We ran RPBE + transition-state theory with a kT/h prefactor on a Si dangling orbital (•Si≡Ge2O) in the near-interface region of HfO₂/SiO₂ on (001)-oriented Si₀.₇₅Ge₀.₂₅ strained to the Si lattice (0.4 Å into the Si0.75Ge0.25 from interface 4, the lower (001) face of Si0.75Ge0.25 against SiO2, total charge 0, reaction: Si-H + H2O → Si-OH + H2) (remark: one path at one site in one model; the products have a lower arrangement; not checked against measurements) and found that its log10 of the reverse-reaction rate per second with zero-point vibrational energy correction, 125 °C is -4.1 and its log10 of the reverse-reaction rate per second with zero-point vibrational energy correction, 400 °C is 3.1.
We ran rev-vdW-DF2 on MeC(NMe)2 adsorbed on the Al/Rh-terminated RhAl(110) surface (1.77 nm² cell, Me-amd: N,N'-dimethylacetamidinate) (remark: not checked against measurements; a forced packing, past saturation) and found that its adlayer formation energy per adsorbate at 4.5 nm⁻², from CH₄(g), NH₃(g) and H₂(g) is 4.27 eV.
We ran transition-state theory on optB88-vdW//r2SCAN+rVV10 on the reaction Mo(NtBu)2(NMe2)2 → C12H29MoN4* + H* (by C-H scission; Mo(NtBu)2(NMe2)2 = bis(tert-butylimido)bis(dimethylamido)molybdenum) on bare Cu(111) surface (A = 1.48 nm², P = 10 Pa) (remark: r2SCAN+rVV10 missed its lab check on sticking probabilities; assumes that the H is carried off; with estimated vibrations) and found that its common logarithm of the net per-site reaction rate in s⁻¹ at 150 °C, competition from other reactions ignored is -0.6, its common logarithm of the net per-site reaction rate in s⁻¹ at 250 °C, competition from other reactions ignored is -1.4, its common logarithm of the net per-site reaction rate in s⁻¹ at 350 °C, competition from other reactions ignored is -2.0 and its common logarithm of the net per-site reaction rate in s⁻¹ at 450 °C, competition from other reactions ignored is -2.4.
We ran DFT (r2SCAN) on an In atom (bonded to 6 O at 2.10 to 2.37 Å) in amorphous In-Ga-Zn oxide (In:Ga:Zn = 3:1:2) (defect-free, quenched sample 2) (remark: such values missed their lab check, which had only other elements; a learned potential made the glass) and found that its C_Q(¹¹⁵In) is -251 MHz and its EFG asymmetry parameter η is 0.63.
When an isolated neutral Zn–Lu atom pair (CM-frame energies, classical scattering off the repulsive wall of the lowest electronic state found) is calculated with scalar-relativistic CCSD(T) (remark: not checked against measurements; less sure, as one determinant describes the pair poorly), the momentum-transfer cross section at 100 eV is 4.32 Å².
We ran ωB97M-V/C-PCM//B3LYP-D4 on the aqueous cleavage of the B-O bond of B(OH)F-OSi(OH)3 (a cluster model of borosilicate glass) by water (helped by H3PO4) (3 further explicit waters, etchant at 1 mol/L, associative path) (remark: this method missed its lab check; the change with temperature is unreliable) and found that its log10 of the pseudo-first-order Eyring rate constant per bond in s⁻¹ at 80 °C and 1 mol/L etchant is 2.9 and its log10 of the pseudo-first-order Eyring rate constant per bond in s⁻¹ at 160 °C and 1 mol/L etchant is 2.5.
When an O atom (bonded to Ru, and to 2 Ru of the surface) of intact adsorbed RuO4 on Ru(0001) surface with a 1/4 ML p(2×2) oxygen adlayer in hcp hollow sites (surface concentration Γ = 0.99 nm⁻²) is calculated with PBEsol ΔSCF on r2SCAN+rVV10 geometries (remark: not checked against measurements; partly dissociated, with a bond stretched by over 18%; at best metastable, as a reacted form is lower), the O 1s CLS vs. Ru-bonded O in gas-phase RuO₄ (WF of the adsorbate-free surface added) is -3.83 eV.
We ran rev-vdW-DF2 on the transition state for O diffusion into Al-terminated Al₃Ta(110) (the most weakly bound atom of an adsorbed layer of 4.3 O atoms/nm² (3 per cell), with the others left on the surface, between its most stable site up to 2.15 Å deep and that 2.15 to 5 Å deep) and found that its greatest distance moved by a host atom under the combined influence of the cell's O atoms is 0.39 Å and its host deformation energy E_def (per cell, all O atoms combined) is 1.39 eV.
When the reaction SiH3N(CH3)2* → N(CH3)2* + SiH3* on tetragonal MoSi2(112) is calculated with non-spin-polarized r2SCAN+rVV10//rev-vdW-DF2 in VASP (remark: the same calculation in rev-vdW-DF2 missed its lab check; these minima needn't be the lowest), the forward reaction barrier relative to the local minimum directly before the TS is 0.511 eV and the reverse barrier from the local minimum just after the transition state is 1.037 eV.
When an interstitial Rh atom in corundum (alumina) (spin magnetic moments of 0 and 1 μB in charge states +3 and +2, respectively, metastable in charge state +2) is calculated with DD-r2SCAN (remark: such barriers missed their lab check, and real ones can be far lower), the Eb (Marcus), electron capture, q = +3 is 2.28 eV, the classical barrier for hole capture at charge state +2 (configuration-coordinate diagram) is 1.53 eV and the Marcus-theory energy barrier to hole capture, initial charge +2 is 1.19 eV.
Experimentally, Ga2O3 (C2/m) has a defect level below the conduction band of 2.25 eV (single crystal, for Ir, deep donor, Ir3+/Ir4+, Ga(II) site, optical threshold, photoinduced IR absorption). We ran G0W0@r2SCAN + r2SCAN relaxation energies on an Ir-on-Ga substitution in β-gallium oxide (at the 4i position with 6 O nearest neighbours at 2.00 Å on average) (remark: spin-orbit coupling matters here, and is left out; less sure for a partly filled d or f shell; the host's gap may be too narrow; not converged with the cell's size; not checked against measurements) and found that its (0/+) charge transition level above the VBM is 2.66 eV.
We ran PBE0-D3(BJ)/SMD//B3LYP-D4 with no outer waters on the aqueous conversion of [Au(C2H5NO2)(OH)(H2O)2]²⁺ (square planar, singlet, ligand bound by 1 amine N, protonated at carboxyl O) to [Au(C2H4NO2)(H2O)2]²⁺ (square planar, singlet, ligand bound by 1 amine N and 1 carboxyl O) (balanced by liquid water; ligand, in any protonation state: glycinate) (remark: not checked against measurements) and found that its ΔG°(25 °C) is -13.4 kJ mol⁻¹.
We ran transition-state theory on optB88-vdW//r2SCAN+rVV10 on the reaction HfCp2Cl2 → Hf(C5H5)2Cl* + Cl* (HfCp2Cl2 = dichlorobis(cyclopentadienyl)hafnium) on bare Pt(111) (1.07 nm² cell, gas at 10 Pa) (remark: r2SCAN+rVV10 missed its lab check on sticking probabilities; a lower, reacted state exists; its electronic state is in doubt; the saddle covers only part of the step; the saddle may be that of another motion) and found that its log k (base 10, k in s⁻¹) for the surface reaction from the adsorbed state at 250 °C is 10.2.
We ran transition-state theory on HSE06-D3(BJ)//r2SCAN+rVV10 with a ωB97M-V cluster correction on the reaction GeH3* + H* → GeH2* + H2(g) (elimination from an adsorbed fragment; the group's H leaves with the other site's H, and its Ge atom bonds to that site) at two neighbouring rebonded atoms at a step's foot (Si-GeH3 and Si-H) on otherwise hydrogen-terminated Si(001) 2x1 surface with rebonded SB-type steps (4.73 nm² surface cell) (remark: not checked against measurements) and found that its log10 of the rate constant in s⁻¹ at 400 °C is -9.2, its log10 of the rate constant in s⁻¹ at 600 °C is -4.1, its log10 of the rate constant in s⁻¹ at 800 °C is -0.9 and its log10 of the rate constant in s⁻¹ at 1000 °C is 1.3.
When the gas-phase dissociative electron attachment e⁻ + InMe(OH)2 → InMe(OH) + OH⁻ is calculated with r2SCAN-D4//ωB97X-D3(BJ) (remark: not checked against measurements), the 0 K thermochemical threshold energy is 1.95 eV.
We ran PBEsol on HSE06 geometries on the Ti vacancy in tetragonal strontium titanate in No. 140 (charge -1, spin 1/2, about C1 symmetry, nucleus: Ti with 6 O at 1.78 to 2.39 Å, 3.39 Å from the atom with the most spin) (remark: this charge is never the stable one; the state is in doubt; some of the distortion may be the host's own) and found that its isotropic HFCC of titanium-47 is -0.25 MHz, its dipolar hyperfine constant T for ⁴⁷Ti (A∥ = a_iso + 2T) is -0.93 MHz, its nuclear quadrupole coupling constant CQ of ⁴⁷Ti is 37.9 MHz and its site spin magnetisation (Voronoi-cell integration) is 0.006 electrons.
When an O atom (bonded to 1 In, 1 Ga and 1 Zn at 1.85 to 2.09 Å) in amorphous InGaZnO4 of low density (5.53 g/cm³) (defect-free, quenched sample 2) is calculated with LAK on r2SCAN geometries (remark: such values missed their lab check; a learned potential made the glass), the ¹⁷O C_Q is 4.08 MHz.
We ran ωB97M(2)//PBE0-D3(BJ) on the gas-phase reaction BiH2(NCO) → BiH + HNCO (remark: not checked against measurements; spin-orbit coupling is treated only roughly) and found that its ΔH(298 K) of reaction is 23.6 kJ mol⁻¹.
When the gas-phase insertion NbF5 + SiF2 → Nb(SiF3)F4 is calculated with ωB97X-D3(BJ), the Nb···F distance for the cleaved bond in the product is 3.47 Å, the BO_Mayer(Nb–F) of the broken bond in the product is 0.02, the newly formed Nb–Si bond distance in the product is 2.61 Å, the Mayer bond order of the new Nb-Si bond in the product is 0.93, the newly formed Si–F bond distance in the product is 1.59 Å and the Mayer bond order of the new Si-F bond in the product is 1.17.
We ran rev-vdW-DF2//r2SCAN+rVV10 on the reaction O-H* + Hf(MeCp)2Me(OMe) → O-Hf(MeCp)2Me* + MeOH (Hf(MeCp)2Me(OMe) = methoxo(methyl)bis(methylcyclopentadienyl)hafnium) at a full inhibitor layer of trimethoxy(propyl)silane (bound by Si(nPr)(OMe)3 + H* → SiC5H13O2* + CH4O; 2.5 per nm²), less one molecule per cell, on amorphous HfO2 with 6.7 OH per nm² (1.19 nm² cell) (remark: not checked against measurements; from a constrained structure, not a true saddle; one patch of a glass that a learned potential made; the products lie above the transition state) and found that its TS energy relative to separated reactants is 0.79 eV and its change in transition-state energy due to the inhibitor (inhibited − uninhibited, most favorable site on each) is 1.28 eV.
When CHCHCCHCHC* dissociation to CCHCHCCHC* + H* at the (0001) surface of cobalt is calculated with r2SCAN+rVV10//rev-vdW-DF2 (remark: not checked against measurements; its magnetic state may differ from rev-vdW-DF2's), the reaction energy E_rxn, non-interacting separate adsorbates is 0.18 eV.
We ran ωB97M-V//ωB97X-D3(BJ) on the gas-phase dissociative electron attachment e⁻ + GaH2(OEt) → GaH2 + OEt⁻ (remark: not checked against measurements) and found that its 0 K thermochemical threshold energy is 2.38 eV.
When the reaction Si-O + H2O → Si-OH + H-O of one molecule with one Si-O bond in ZrSiO₄ glass (attack at Si 4-fold coordinated by O, leaving O linked to 1 Si and 2 Zr at 90° and 171° to the reacting bond, one 1.62 Å bond chosen for low product energy) is calculated with PBE0-D3(BJ) on r2SCAN+rVV10 geometries (remark: barely checked against measurements; a learned potential made the glass; other bonds change too; probably about 0.2 eV too low, to judge by coupled cluster on molecules; the search is unsure in glasses with a metal; the attacked bond doesn't fully break; a higher saddle may lie on the way), the E(TS) − E(free molecule) − E(empty glass) is 0.30 eV.
We ran r2SCAN+rVV10 on wz-Al₀.₆₇Sc₀.₃₃N with Si and compensating vacancies on 12.5% and 4.17% of the cation lattice sites, respectively (σ = 0, single SQS configuration, Al₂₄Sc₁₆Si₆N₄₈) (remark: this method missed its lab check) and found that its electromechanical coupling factor kt² is 15.5 %.
We ran detailed balance with unit sticking on optB88-vdW//rev-vdW-DF2 on MoCl₃ on Si-terminated Mo₅Si₃(110) (remark: the same calculation in rev-vdW-DF2 missed its lab check on binding energies) and found that its log₁₀ of the desorption rate coefficient in s⁻¹ at 200 °C is -31.4, its log₁₀ of the desorption rate coefficient in s⁻¹ at 300 °C is -22.7 and its log₁₀ of the desorption rate coefficient in s⁻¹ at 400 °C is -16.7.
When MoO2(acac)2 adsorbed on Mo(110) precovered with 9.1 H per nm² (1.75 nm² cell, acac: acetylacetonate) is calculated with RPBE//rev-vdW-DF2 (remark: the same calculation in rev-vdW-DF2 missed its lab check on clean surfaces), the adsorption energy ΔE_ads (exothermic negative) is -2.22 eV.
When a B atom (in B2H5; bonded to 3 H and B, and to O of the surface) of the adsorbed product of the step O-H* + B2H6 → O-B2H5* + H2 on (101) surface of α-cristobalite SiO₂ with a single-silanol density of 4.9 nm⁻² (surface concentration Γ = 0.61 nm⁻²) is calculated with r2SCAN ΔSCF on r2SCAN+rVV10 geometries (remark: not checked against measurements; the product may have lower forms), the B 1s binding energy minus that of B bonded to 4 H and B in gaseous B₂H₆ is 0.84 eV, the initial-state contribution to the B 1s core-level shift relative to B bonded to 4 H and B in gas-phase B₂H₆ is 1.65 eV and the B 1s final-state shift vs. B with 4 H and one B as nearest neighbors in B₂H₆ vapor is -0.81 eV.
When Be-doped polar orthorhombic Hf₀.₅Zr₀.₅O₂ (Pca2₁) with Be on 6.25% of cation sites and charge-compensating vacancies on 3.12% of O sites (zero stress, single Hf₁₅Zr₁₅Be₂O₆₂ SQS, single domain, axis 1 ∥ long axis, axis 3 ∥ P (fluorite reference)) is calculated with hybrid DFT (HSE06) (remark: not checked against measurements), the stiffness coefficient C11 is 314 GPa, the stiffness coefficient C22 is 383 GPa, the stiffness coefficient C33 is 397 GPa, the stiffness coefficient C23 is 129 GPa, the stiffness coefficient C13 is 101 GPa and the stiffness coefficient C12 is 122 GPa.
We ran HSE06+rVV10 on r2SCAN+rVV10 geometries on single Cr atom on suspended single-layer 1H-MoSe₂ with one V_Se in the top face (remark: not checked against measurements; assumes that the spin changes freely) and found that its permeation barrier through the sheet from the upper side, relative to the adsorption site where the atom lands is 3.54 eV and its ΔE‡ for upward passage through the sheet, relative to the landing site on the lower face is 2.19 eV.
When In–Sb bond oxidation in InCl₂(H₂O)-SbH₂ (InSb cluster model) by aqueous Br₂ (etchant conc. 1 M, single-step oxidation, 3 added explicit H₂O) is calculated with PBE0-D3(BJ)/SMD//B3LYP-D4 (remark: this method missed its lab check; includes the metal's uptake of water; the metal may hold too few waters), the Gibbs free energy of the reactant complex relative to the separated reactants at 25 °C is 4.5 kJ mol⁻¹ and the ΔG of the product complex vs. separated reactants (25 °C) is -217.5 kJ mol⁻¹.
When gaseous ScBr(NH2) (name: amidobromoscandium) is calculated with ωB97M-V//ωB97X-D3(BJ) (remark: not checked against measurements), the AIE is 6.39 eV.
When hydroxylated monoclinic ZrO2(-111), with 4.5 bridging OH per nm², after adsorbing 4.5 HF per nm² (1.33 nm² cell) is calculated with r2SCAN+rVV10 (remark: a rebuilt layer, which a real surface needn't reach), the initial-state mean Bader charge of the surface oxygen atoms that go on to bond 1 added H is -1.28 e, the mean QTAIM (Bader) atomic charge of surface O in the modified surface, 1 added H attached is -1.28 e, the mean O–Zr back-bond length before modification, for back bonds that stay intact, surface O bonded to 1 of the added H is 2.139 Å and the average length of the unbroken O–Zr back bonds after surface modification, for surface O atoms with 1 added H attached is 2.293 Å.